{"formula": "dissociation of adsorbed ZnI into adsorbed Zn and I on Cu(111)", "xc": "RPBE//rev-vdW-DF2", "remark": "this method puts whole depositions too far uphill; an adsorbate has partly split", "reaction energy for separately adsorbed reactants and products [eV]": -0.05}
{"formula": "reaction HfCp2N* → HfCp2* + N* on Hf/N-terminated HfN(100)", "xc": "RPBE//rev-vdW-DF2", "remark": "this method puts whole depositions too far uphill; an adsorbate's ring lies on the surface, and has nearly left its metal", "reaction energy for separately adsorbed reactants and products [eV]": 2.10}
{"formula": "otherwise bare AlN(10-10)", "case": "reaction Mg(C5H5)2(g) + NH2* → NH(MgC5H5)* + C5H6(g) (exchange with a surface group; the two bonds swap partners) at a surface Al atom, H on an adjacent N, 1.23 nm² surface cell", "xc": "ωB97M-V//r²SCAN+rVV10", "remark": "not checked against measurements", "reaction energy with both reactants and products at infinite separation [eV]": 0.67, "reaction energy to the adsorbed product state, referenced to the separated reactants, before desorption [eV]": -0.68, "E_des (product) [eV]": 1.35}
{"formula": "diamond(111) with one H on each top C atom", "case": "etch step (*C)3CH + NF2(g) → (*C)3C• + NHF2(g) (NF2• taking H), cell area 0.88 nm²", "xc": "HSE06-D3(BJ)//r²SCAN+rVV10", "remark": "not checked against measurements", "E_rxn (non-interacting products minus non-interacting reactants) [eV]": 1.14, "E(adsorbed products) − E(separated reactants) [eV]": 0.76, "energy required to desorb the volatile reaction product [eV]": 0.38}